DFT results

## Na4BaP2 [R-3m]
WC results
elastic constant C13: 14.52 GPa
elastic constant C33: 48.84 GPa
elastic constant C44: 16.83 GPa
Poisson's ratio (Hill average): 0.243
longitudinal speed of sound in a polycrystal: 4.506 km/s
transverse speed of sound in a polycrystal: 2.627 km/s